LDA gives the Bh CoPt (11-20) surface in P-6m2 (film thickness 6.7 Å) a density of states within about 0.2 eV of the Fermi energy of 1.489 states/eV per atom, a spin polarization near EF of -65.62 % and a maximum site-projected spin moment of 1.914 Bohr magnetons. RPBE predicts that the L11 NiCu (11-20) surface in R-3m (film thickness 4.9 Å) has a density of states within about 0.2 eV of the Fermi energy of 1.186 states/eV per atom. PBE gives the tetragonal Hf3Ge2 (100) surface in P4/mbm (film thickness 7.2 Å) a density of states within about 0.2 eV of the Fermi energy of 1.112 states/eV per atom. PBE predicts that the monoclinic RuNiGe2 (001) surface in P2_1/m (film thickness 12.6 Å) has a density of states within about 0.2 eV of the Fermi energy of 0.399 states/eV per atom. PBE gives Fe2P-type Pt2Ge a density of states within about 0.2 eV of the Fermi energy of 0.223 states/eV per atom. LDA predicts that trigonal Ni2In3 in P-3m1 has a density of states within about 0.2 eV of the Fermi energy of 0.321 states/eV per atom. r²SCAN predicts that tetragonal YB2C2 in P4/mbm has a density of states within about 0.2 eV of the Fermi energy of 0.172 states/eV per atom. PBEsol gives the (0001) surface of dhcp Co in P63/mmc (6.0 Å film) a density of states within about 0.2 eV of the Fermi energy of 1.257 states/eV per atom, a spin polarization near EF of -76.73 % and a maximum site-projected spin moment of 1.788 Bohr magnetons. PBEsol gives monoclinic Si2GeSn in Cm a density of states within about 0.2 eV of the Fermi energy of 0.341 states/eV per atom and a mean magnitude of the group velocity on the Fermi surface of 9.117 10⁵ m/s. LDA predicts that the (010) surface of NiSi in Pmmn (6.6 Å film) has a density of states within about 0.2 eV of the Fermi energy of 0.352 states/eV per atom. r²SCAN gives rhombohedral CdSiCTe in R3m a density of states within about 0.2 eV of the Fermi energy of 0.124 states/eV per atom. rev-vdW-DF2 predicts that the trigonal PtSeTe (11-20) surface in P3m1 (film thickness 9.8 Å) has a density of states within about 0.2 eV of the Fermi energy of 0.292 states/eV per atom. PBEsol predicts that the orthorhombic SiC (100) surface in Pmma (film thickness 6.0 Å) has a density of states within about 0.2 eV of the Fermi energy of 0.202 states/eV per atom. PBEsol predicts that the tetragonal IrRu2NiGe2 (001) surface in P-4m2 (film thickness 12.5 Å) has a density of states within about 0.2 eV of the Fermi energy of 1.502 states/eV per atom. optB86b-vdW gives the (001) surface of FeS in Pnma (5.6 Å film) (remark: doubtful) a density of states within about 0.2 eV of the Fermi energy of 0.511 states/eV per atom. r2SCAN+D3(BJ) predicts that an ultrathin sheet of 3R-NbS2 in R3m (number of layers: 1) has a density of states within about 0.2 eV of the Fermi energy of 0.931 states/eV per atom. RPBE gives the hcp Cd (0001) surface (film thickness 7.9 Å) (remark: doubtful) a density of states within about 0.2 eV of the Fermi energy of 0.348 states/eV per atom. PW91 predicts that the tetragonal NbWCr2N2 (100) surface in P4/nmm (film thickness 9.0 Å) (remark: doubtful) has a density of states within about 0.2 eV of the Fermi energy of 0.679 states/eV per atom. PBEsol predicts that the (001) surface of rock-salt TiN in Fm-3m (10.5 Å film) has a density of states within about 0.2 eV of the Fermi energy of 0.410 states/eV per atom. PBEsol predicts that monoclinic KVSe2 in C2/c has a density of states within about 0.2 eV of the Fermi energy of 0.665 states/eV per atom. PBE gives orthorhombic NbMn in Cmmm a density of states within about 0.2 eV of the Fermi energy of 1.140 states/eV per atom, a mean magnitude of the group velocity on the Fermi surface of 3.831 10⁵ m/s, a spin polarization near EF of 38.48 % and a maximum site-projected spin moment of 0.876 Bohr magnetons. PBEsol predicts that the tetragonal WMoN (110) surface in I4_1md (film thickness 6.0 Å) has a density of states within about 0.2 eV of the Fermi energy of 0.811 states/eV per atom. LDA predicts that the (001) surface of rock-salt InN in Fm-3m (4.7 Å film) has a density of states within about 0.2 eV of the Fermi energy of 0.151 states/eV per atom. LDA predicts that an ultrathin sheet of monoclinic Ta2PdS6 in C2/m (number of layers: 1) has a density of states within about 0.2 eV of the Fermi energy of 0.142 states/eV per atom.